wurtzite AlN [P6_3mc], Al vacancy defect adjacent to Be substituting for Al (VAl–BeAl), net spin 0 μB at charge -2 and 1 μB at charge -3 by DD-r²SCAN (remark: the spin is unsure; may be a broken-symmetry spin state; the pair isn't bound at some charges; such values missed their lab check) => emission width at 0 K (electron capture at charge -2) 0.58 eV, emission width at 0 K (hole capture at charge -3) 0.54 eV
monoclinic HfO2, C at an interstitial site (C_i), net spin 1 μB at charge +3 and 0 μB at charge +2, in a metastable form at charge +2 by HISS (remark: one charge is never the lowest (negative U); such values missed their lab check) => emission width at 0 K (electron capture at charge +3) 0.63 eV
beta-N4Si3 [P6_3/m], N vacancy defect adjacent to Si on the N site (VN–SiN), on the N site with 3 Si neighbours at a mean 1.73 Å and the N site with 3 Si neighbours at a mean 1.74 Å, net spin 1 μB at charge +1 and 0 μB at charge 0, in a metastable form at charge +1 by HSE (remark: such values missed their lab check) => emission width at 0 K (electron capture at charge +1) 0.59 eV
zinc-blende GeSi, Se substituting for Si (SeSi), an ordered alloy, net spin 0 μB at charge +2 and 1 μB at charge +1 by HISS (remark: such values missed their lab check) => emission width at 0 K (electron capture at charge +2) 0.07 eV, emission width at 0 K (hole capture at charge +1) 0.07 eV
α-Al2O3 [R-3c], Pd on Al's site, net spin 0 μB at charge +1 and 1 μB at charge 0 by DD-r²SCAN (remark: such values missed their lab check) => emission width at 0 K (electron capture at charge +1) 0.78 eV, emission width at 0 K (hole capture at charge 0) 0.75 eV
4H-CSi, B at an interstitial site (B_i), net spin 0 μB at charge +3 and 1 μB at charge +2, in a metastable form at charge +3 by HSE (remark: such values missed their lab check) => emission width at 0 K (electron capture at charge +3) 0.44 eV
InGaZnO4 [P2/m], Tc on Ga's site, with its cations ordered, net spin 3 μB at charge +1 and 4 μB at charge 0 by HISS (remark: such values missed their lab check) => emission width at 0 K (hole capture at charge 0) 0.54 eV
diamond-cubic Ge [Fd-3m], Sn on Ge's site next to interstitial H, net spin 1 μB at charge 0 and 0 μB at charge -1 by r²SCAN (remark: one charge is never the lowest (negative U); such values missed their lab check) => emission width at 0 K (electron capture at charge 0) 0.08 eV
wurtzite GaN [P63mc], Mo on Ga's site, net spin 1 μB at charge +2 and 2 μB at charge +1 by HSE (remark: such values missed their lab check) => emission width at 0 K (electron capture at charge +2) 0.47 eV, emission width at 0 K (hole capture at charge +1) 0.47 eV
diamond cubic Si [Fd-3m], Cd at an interstitial site (Cd_i), net spin 0 μB at charge +2 and 1 μB at charge +1 by DD-r²SCAN (remark: one charge is never the lowest (negative U); such values missed their lab check) => emission width at 0 K (electron capture at charge +2) 0.04 eV, emission width at 0 K (hole capture at charge +1) 0.04 eV
HfZrO4 [Pc], Pt on Hf's site, net spin 1 μB at charge -3 and 0 μB at charge -4 by DD-r²SCAN (remark: it has rearranged away from the named sites; one charge is never the lowest (negative U); one vibration describes it poorly; the host also self-traps holes; such values missed their lab check) => emission width at 0 K (hole capture at charge -4) 0.41 eV
quartz (O2Si) [P3_221], Au substituting for Si (AuSi), net spin 1 μB at charge 0 and 0 μB at charge -1 by DD-r²SCAN (remark: such values missed their lab check) => emission width at 0 K (electron capture at charge 0) 0.57 eV, emission width at 0 K (hole capture at charge -1) 0.56 eV
monoclinic ZrO2 [P21/c], Rh on Zr's site, net spin 1 μB at charge -4 and 0 μB at charge -5, in a metastable form at charge -4 by HISS (remark: one charge is never the lowest (negative U); it has rearranged away from the named sites; a lower electronic state was found; one vibration describes it poorly; the host also self-traps holes; such values missed their lab check) => emission width at 0 K (hole capture at charge -5) 0.40 eV
beta-Ga2O3 [C2/m], Ag substituting for Ga (AgGa), on the Ga site with 6 O neighbours at a mean 2.00 Å, net spin 1 μB at charge +1 and 2 μB at charge 0 by HISS (remark: such values missed their lab check) => emission width at 0 K (electron capture at charge +1) 0.61 eV
sinoite (N2OSi2), Si vacancy defect (VSi), net spin 1 μB at charge -1 and 0 μB at charge -2, in a metastable form at charge -1 by HSE (remark: one charge is never the lowest (negative U); such values missed their lab check) => emission width at 0 K (electron capture at charge -1) 0.69 eV
zinc-blende GaP [F-43m], Ru on Ga's site, net spin 2 μB at charge -1 and 3 μB at charge -2 by HSE (remark: the spin is unsure; such values missed their lab check) => emission width at 0 K (electron capture at charge -1) 0.14 eV, emission width at 0 K (hole capture at charge -2) 0.15 eV